Calculated properties

| formula | case | method | remark | result |
|---|---|---|---|---|
| α-cristobalite SiO2(101) with 4.9 single silanols per nm² | etch step (*O)3GeF + HF(g) → (*O)2GeF2 + *OH (HF breaking the Ge-O back bond; Ge in place of the reacting Si atom), 1.63 nm² cell | r²SCAN+rVV10 | this method missed its lab check on barriers; a lower path may exist | energy barrier from the adsorbed reactants to the transition state 1.28 eV; saddle-point energy relative to the separated-reactant asymptote 0.60 eV; reverse activation barrier 0.85 eV |
| clean Si(001)-2×1 | reaction Si2H6(g) → Si2H5* + H* (dissociative adsorption) at facing atoms of two dimer rows (bare Si and bare Si), 2.36 nm² cell | HSE06-D3(BJ)//r²SCAN+rVV10 | r2SCAN+rVV10 missed its lab check on barriers; a state with two lone dangling bonds may have a lower, spin-polarized form; the saddle may be that of another motion | activation barrier from the adsorbed state -0.03 eV; ΔE_TS with reactants at infinite separation as reference -0.86 eV; barrier for the reverse reaction 1.59 eV; energetic span δE, max(E_j − E_i) with state j after state i 0.00 eV |
| H-covered Si(001)-2×1, with its top three layers of Ge | reaction H* + H* → H2(g) (recombinative desorption) at neighbouring atoms of two dimers in one row (Ge-H and Ge-H), 2.36 nm² surface cell | RPBE//r²SCAN+rVV10 | r2SCAN+rVV10 missed its lab check on barriers; no saddle was found | activation energy 1.38 eV |